Task: estimate the BEEF-vdW result for L12 PtNi3 [Pm-3m, No. 221].
Answer: DOS within ~0.4 eV of E_F 1.458 states/eV per atom, spin polarization near the Fermi level -56.70 % and largest local spin magnetic moment μ_spin 0.708 Bohr magnetons

Q: What does HSE06 give for C-site Ge in Sc2C [P-3m1, No. 164] (dopant: Ge, 11.1%)?
A: The DOS within ~0.4 eV of E_F is 0.581 states/eV per atom.